Simulation summary

the learned potential PET-OMATPES, at its own relaxed structure and not DFT's gives Fe2 La3 O12 Ti2 (R3, rhombohedral) a volume after relaxation with a machine learning potential of 12.67 Å³/atom, a MLIP formation energy (MLIP-relaxed structures) of -2.969 eV/atom and a machine-learned force field energy above the hull of competing phases at MLFF-optimised geometries of 51 meV/atom. r2SCAN gives Ca1 Gd2 H6 (I4/mmm, tetragonal) an atomic volume of 12.5 Å³/atom. HSE06 predicts that Ba1 C1 O3 (P-42<sub>1</sub>m, tetragonal) has a calculated direct band gap of 5.44 eV, a crystal density of 4.75 g cm⁻³ and an E<sub>compound</sub> − E<sub>competing</sub> phases of 104 meV/atom. In the lab, Ba1 C1 O3 (witherite, Pnma) shows a density of 4.3 g/cm³. HSE06 predicts that B1 Ge1 O6 P1 (P1, triclinic) has a calculated energy gap of 6.74 eV.